Simulation summary

At the r²SCAN+rVV10 level, the band of the O-H stretch of hydrogen-bonded OH bonded to two Hf (the lower in wavenumber of 2 such; one mode per cell) at the reacting site after the step O-H* + Si2Cl6 → O-Si(SiCl3)Cl2* + HCl (SiCl3 = trichlorosilyl) on hydroxyl-terminated monoclinic HfO2(-111) with 2.3 terminal and 2.3 bridged OH per nm² (lateral cell size 1.3 nm²) (remark: such values missed their lab check in r2SCAN+rVV10; the product may have lower forms; rough for a hydrogen-bonded group) shows an anharmonic wavenumber estimated from a Morse potential of 2975 cm⁻¹.